First-principles data

| crystal | symmetry | experiment | functional | remark | K/G | speed of sound (longitudinal) [km/s] | shear-wave speed c_s [km/s] | average sound speed v_avg [km/s] | Debye characteristic temperature [K] | minimal lattice thermal conductivity (k_min) [W/(m·K)] |
|---|---|---|---|---|---|---|---|---|---|---|
| BaGe2Pd | Pmmn | - | r²SCAN | metallic, and in good metals electrons carry most of the heat | 2.78 | 3.60 | 1.78 | 2.00 | 205 | 0.48 |
| AsGa3Te3 | Cm | - | r2SCAN+rVV10 | - | 1.59 | 3.76 | 2.20 | 2.44 | 238 | 0.49 |
| Mo5Ta3 | Immm | - | r²SCAN | metallic, and in good metals electrons carry most of the heat | 2.26 | 5.53 | 2.92 | 3.26 | 383 | 0.98 |
| Pd2Sc | Pnma | - | r²SCAN | metallic, and in good metals electrons carry most of the heat | 3.02 | 4.85 | 2.33 | 2.62 | 307 | 0.82 |
| Fe7V6 | R-3m | - | r²SCAN | metallic, and in good metals electrons carry most of the heat | 1.75 | 6.16 | 3.51 | 3.90 | 503 | 1.4 |
| AuInTe3Zr | P21/m | - | r2SCAN+rVV10 | - | 2.59 | 2.64 | 1.33 | 1.49 | 145 | 0.32 |
| orthorhombic K2O4S | - | - | r²SCAN | - | 1.86 | 4.69 | 2.63 | 2.92 | 350 | 0.90 |
| Cu2S4ZnZr | I-42m | - | r²SCAN | - | 4.32 | 4.92 | 2.07 | 2.34 | 257 | 0.69 |
| Ti3AgC | Pm-3m | - | r²SCAN | metallic, and in good metals electrons carry most of the heat | 1.43 | 7.30 | 4.39 | 4.86 | 591 | 1.5 |
| GaMg4Rh2Si | P-6m2 | - | r²SCAN | metallic, and in good metals electrons carry most of the heat | 1.94 | 5.69 | 3.14 | 3.50 | 404 | 1.0 |
| AlBPt6Sr2 | R-3m | - | r²SCAN | metallic, and in good metals electrons carry most of the heat | 2.83 | 3.98 | 1.95 | 2.19 | 247 | 0.63 |
| As2Ca5Sb2 | Cmce | - | r2SCAN+rVV10 | - | 2.02 | 4.46 | 2.44 | 2.72 | 268 | 0.57 |
| C3Cr2Tm2 | C2/m | - | r²SCAN | metallic, and in good metals electrons carry most of the heat | 1.92 | 5.62 | 3.12 | 3.47 | 440 | 1.2 |
| Co3Sc2Ta | Cmmm | - | r²SCAN | metallic, and in good metals electrons carry most of the heat | 1.67 | 5.47 | 3.16 | 3.50 | 422 | 1.1 |
| Rh2Sc3Si3 | Cmcm | - | r²SCAN | metallic, and in good metals electrons carry most of the heat | 1.76 | 6.77 | 3.85 | 4.27 | 498 | 1.2 |
| AlCoCuV | F-43m | - | r²SCAN | - | 2.46 | 6.10 | 3.13 | 3.51 | 455 | 1.3 |
| C11H15ClN4 | P21 | - | r2SCAN+rVV10 | - | 3.09 | 3.74 | 1.78 | 2.00 | 281 | 0.90 |
| MgPd7 | Fm-3m | - | r²SCAN | metallic, and in good metals electrons carry most of the heat | 3.35 | 4.65 | 2.15 | 2.42 | 292 | 0.82 |
| NiO2 | R-3m | - | r2SCAN+U+rVV10 | - | 1.64 | 5.50 | 3.19 | 3.54 | 494 | 1.5 |
| CrGa2Ti5 | P-4m2 | - | r²SCAN | metallic, and in good metals electrons carry most of the heat | 1.75 | 5.99 | 3.41 | 3.79 | 449 | 1.1 |
| BaGe2La | Cmcm | - | r²SCAN | metallic, and in good metals electrons carry most of the heat | 1.34 | 3.87 | 2.37 | 2.62 | 249 | 0.49 |
| Bi2Ge3Te6 | R3m | - | r2SCAN+rVV10 | metallic, and in good metals electrons carry most of the heat | 1.50 | 2.97 | 1.76 | 1.95 | 186 | 0.37 |
| Br6CrRb3 | R-3c | - | r2SCAN+U+rVV10 | - | 1.83 | 2.40 | 1.35 | 1.50 | 137 | 0.27 |
| NaNd2OsO6 | P21/c | - | r²SCAN | - | 2.10 | 5.19 | 2.80 | 3.13 | 396 | 1.1 |
| Lu5Pd2Sb | I4/mcm | - | r²SCAN | metallic, and in good metals electrons carry most of the heat | 2.62 | 3.34 | 1.68 | 1.89 | 195 | 0.45 |
| IrO9P3 | P-1 | - | r²SCAN | - | 0.86 | 4.07 | 2.75 | 3.00 | 371 | 0.92 |
| ClCs3O | Pnma | - | r2SCAN+rVV10 | - | 2.47 | 2.57 | 1.32 | 1.47 | 136 | 0.28 |
| AsRuTa | Pnma | - | r²SCAN | metallic, and in good metals electrons carry most of the heat | 2.77 | 5.35 | 2.64 | 2.97 | 357 | 0.97 |
| Au4Pd5W | P4/mmm | - | r²SCAN | metallic, and in good metals electrons carry most of the heat | 3.39 | 4.05 | 1.86 | 2.10 | 248 | 0.68 |
| Rh2Sc7Se2 | Imm2 | - | r²SCAN | metallic, and in good metals electrons carry most of the heat | 2.20 | 5.32 | 2.83 | 3.16 | 346 | 0.82 |
| BiCaLa | I4/mmm | - | r2SCAN+rVV10 | metallic, and in good metals electrons carry most of the heat | 1.40 | 3.39 | 2.05 | 2.27 | 211 | 0.41 |
| ilmenite-type CaO3Sn | - | CaO3Sn (orthorhombic, Pnma): longitudinal speed of sound = 6.97 km/s (polycrystal); CaO3Sn (perovskite structure, Pnma): transverse speed of sound = 3.87 km/s (polycrystal) | r²SCAN | - | 2.24 | 6.54 | 3.46 | 3.87 | 485 | 1.3 |